Computed values

We ran optB88-vdW on a neutral Al-on-Pt antisite in Pt2CuAl (space group P4/mmm) (32-atom cell) and found that its density of states within about 0.4 eV of the Fermi level is 0.258 states/eV per atom. When ScRh2Si (space group I4/mmm) is calculated with mBEEF, the calculated band gap is 0.0 eV. When the neutral indium vacancy (V_In) in Rh₂InP (space group No. 59) (32-atom cell, from the pure elements) is calculated with PET-OMAD-S (machine-learned potential), the formation energy is 2.2 eV. When FeCo₂Al₈ (space group No. 71) is calculated with GGA-PBEsol (remark: not the ground state), the magnetic moment is 0.1 μB/atom. When substitutional scandium on the tantalum site (Sc_Ta) in ordered Hf₀.₅Ti₀.₅TaGe (space group No. 107) (1 in 10) is calculated with HSE, the density of states within about 0.4 eV of the Fermi level is 0.421 states/eV per atom. We ran r²SCAN on ordered V₃Te₀.₅Se₀.₅ (space group No. 200) and found that its density is 7.689 g/cm³, its mean distance to the nearest neighbour is 2.436 Å, its lattice constant a is 4.800 Å, its mean distance from Te to its 12 nearest neighbours is 2.694 Å and its mean distance from Se to its 12 nearest neighbours is 2.673 Å. We ran r²SCAN on a neutral C vacancy in Hf4Cr2CN5 (space group P-3m1) (48-atom cell, from the pure elements) and found that its formation energy is 2.1 eV. When a neutral Sn-on-Ga antisite in In2Ga2SnO8 (space group C2/m) (39-atom cell, from the pure elements) is calculated with r2SCAN+D3(BJ), the formation energy is 1.7 eV. When ordered SnS₀.₈Se₁.₂ (space group No. 156) is calculated with r2SCAN+D3(BJ), the lattice constant a is 3.759 Å and the lattice constant c is 30.59 Å. When AlSe (space group P63mc) is calculated with r2SCAN+D3(BJ), the lattice constant a is 3.739 Å, the lattice constant c is 32.87 Å, the density is 3.537 g/cm³, the mean distance to the nearest neighbour is 2.441 Å and the mean spacing of the layers is 8.217 Å. When substitutional plutonium on the uranium site (Pu_U) in K₂UO₄ (space group No. 139) (1 in 5) is calculated with r2SCAN0 (remark: doubtful), the calculated widest gap near the Fermi level is 3.987 eV. We ran HSE12 on the (110) surface of WCr (space group Pm-3m) (6.4 Å film) and found that its calculated band gap is 0.0 eV. When the neutral indium vacancy (V_In) (site 6 of 7) in ordered In₀.₈₇₅Ga₀.₁₂₅Te₀.₂₅Se₀.₇₅ (space group No. 156) (48-atom cell) is calculated with rVV10 (remark: doubtful), the net spin moment of the cell is 0.333 μB and the largest spin moment on one atom is 0.025 μB. We ran LDA on Cr₃Ge (space group No. 223) and found that its density of states within about 0.4 eV of the Fermi level is 0.744 states/eV per atom. We ran r²SCAN on substitutional arsenic on the selenium site (As_Se) in a sheet of NbMoS₃Se (1 in 6) (remark: doubtful) and found that its work function is 5.9 eV. We ran r²SCAN on a (100)-oriented surface of LaAuZn₂Ge (space group No. 107) (4.2 Å film) and found that its surface energy is 1.2 J/m2. We ran HSE on the (100) surface of Ba2SnBi2 (space group Cmc21) (7.0 Å film) (remark: doubtful) and found that its ionization potential is 3.0 eV. We ran GGA-PBEsol on a (110)-oriented surface of TaRu₂In (space group No. 225) (8.9 Å film) and found that its work function is 4.5 eV. When substitutional sulfur on the selenium site (S_Se) (site 4 of 4) in Mo₂RuSe₄ (space group No. 2) (1 in 16) is calculated with r²SCAN, the substitution energy is -0.3 eV. We ran GGA-PBEsol on substitutional antimony on the niobium site (Sb_Nb) (site 3 of 4) in Ta₃Nb₄CN₆ (space group No. 107) (25% Sb) and found that its density of states within about 0.4 eV of the Fermi level is 0.445 states/eV per atom. When a substitutional tungsten dopant (W_Zr) in fcc Zr (1 in 27) is calculated with LDA (remark: doubtful: it includes the strain energy of another functional's geometry), the substitution energy is 1.3 eV. When CoMg₂In₂ (space group No. 123) is calculated with rVV10, the volume is 24 Å³/atom. When Fe₅Si (space group No. 123) is calculated with GGA-PBEsol (remark: doubtful: it relaxed to a cell whose proportions differ from the given one's by over 8%), the formation energy is -0.2 eV/atom. When a (001)-oriented surface of HfZrSn (space group No. 129) (7.9 Å film) is calculated with HSE03, the work function is 3.7 eV. We ran HSE on a (010)-oriented surface of NbTi₅C₆ (space group No. 12) (4.6 Å film) (remark: doubtful: it includes the strain energy of another functional's geometry) and found that its surface energy is 4.1 J/m2. We ran GGA-PBEsol on Co₄Cu₃ (space group No. 166) and found that its density of states within about 0.2 eV of the Fermi level is 0.685 states/eV per atom, its spin polarisation near the Fermi level is -52.48 %, its shear modulus (Hill average) is 90.74 GPa, its Young's modulus (Hill average) is 236.9 GPa, its elastic constant C11 is 368.7 GPa and its elastic constant C12 is 143.8 GPa. When a neutral hydrogen interstitial defect (Hᵢ) in TaWV₂S₈ (space group No. 187) (36-atom cell) is calculated with LDA, the density of states within about 0.4 eV of the Fermi level is 0.503 states/eV per atom, the spin polarisation near the Fermi level is -1.89 %, the net spin moment of the cell is 1.463 μB and the largest spin moment on one atom is 0.478 μB. We ran LDA on InPd₄Sb₃ (space group No. 44) and found that its density of states within about 0.2 eV of the Fermi level is 0.452 states/eV per atom. We ran PBEsol+DMFT on Ba₃Zn₂NiO₆ (space group No. 5) and found that its largest lasting moment of a d shell in the paramagnet is 1.879 μB and its largest instantaneous moment of a d shell is 1.915 μB. When a neutral silicon-on-carbon antisite (Si_C) in Nb₄AuSiC₂ (space group No. 187) (32-atom cell) is calculated with r²SCAN, the mean outward shift of the defect site's first shell of neighbours is 0.159 Å and the largest shift of a host atom is 0.193 Å. When Ba2AgAuPb12 (space group I4/mmm) is calculated with PET-OMAD-S (machine-learned potential), the transverse speed of sound in a polycrystal is 0.832 km/s and the elastic Debye temperature is 87.99 K. When MnCoNi2Al4 (space group P4/mmm) is calculated with GGA-PBEsol, the density of states within about 0.4 eV of the Fermi level is 0.726 states/eV per atom and the energy of mixing from MnNiAl2 and CoNiAl2 in the P4/mmm structure is 14.43 meV/atom.